Calculated properties

| crystal | symmetry | method | calculated density [g/cm3] | decomposition energy ΔEd (compound minus competing phases) [meV per atom] | atomization energy per atom [eV per atom] | D(EF) [per eV per atom] |
|---|---|---|---|---|---|---|
| MnPd8Cu2 | C2/m | DFT-r2SCAN | 10.88 | 14 | 4.16 | 0.82 |
| hexagonal strontium niobium oxide (SrNb₃O₆) | P-6 | DFT-r2SCAN | 5.37 | 86 | 6.61 | 0.19 |